Calculated properties

Calculations on the (001) surface plane of monoclinic ScBi₃S₆ (space group #11) (thickness t = 11.0 Å) with r2SCAN (remark: doubtful: it includes the strain energy of another functional's geometry) yield a surface energy of 0.26 J/m2.

With HSE06, we obtain for the (100) surface of Na2ZnPH (space group P21/m) (6.0 Å film) a surface energy of 0.28 J/m2.

Calculations on the (10-11) surface plane of rhombohedral Hf₂C (space group #166) (thickness t = 11.1 Å) with r2SCAN yield a surface energy of 2.52 J/m2.

Calculations on the (101) surface of Hf2Nb2Zn (space group I4/mmm) (9.8 Å film) with PET-OMAD-S (machine-learned potential) yield a surface energy of 2.15 J/m2.

With r2SCAN, we obtain for the (101) surface of Ti4Fe5Ga (space group P4/mmm) (5.7 Å film) (remark: doubtful) a surface energy of 2.32 J/m2.

With r2SCAN, we obtain for the (010) surface plane of monoclinic FrSeO₂F (space group #11) (thickness t = 13.2 Å) a surface energy of 0.20 J/m2.

Calculations on the (110) surface plane of tetragonal Sc₄CoCu₃ (space group #123) (thickness t = 6.7 Å) with SevenNet-l3i5 (machine-learned potential) yield a surface energy of 1.02 J/m2.

With SevenNet-0+D3(BJ) (machine-learned potential), we obtain for the (100) surface plane of orthorhombic Zn₃STe₂ (space group #44) (thickness t = 12.4 Å) a surface energy of 0.42 J/m2.

Calculations on the (001) surface of PdAg2 (space group I4/mmm) (11.8 Å film) with HSE06 (remark: doubtful: it includes the strain energy of another functional's geometry) yield a surface energy of 0.83 J/m2.

Calculations on the (10-10) surface plane of hexagonal NbIr₃ (space group #194) (thickness t = 9.6 Å) with HSE06 (remark: doubtful: it includes the strain energy of another functional's geometry) yield a surface energy of 3.30 J/m2.

With r2SCAN, we obtain for the (10-11) surface plane of rhombohedral Ta₅Nb₂Ni₆ (space group #166) (thickness t = 4.2 Å) a surface energy of 2.85 J/m2.

With HSE06, we obtain for the (010) surface plane of orthorhombic Sc₃NiZn₂ (space group #65) (thickness t = 6.9 Å) (remark: doubtful: it includes the strain energy of another functional's geometry) a surface energy of 1.54 J/m2.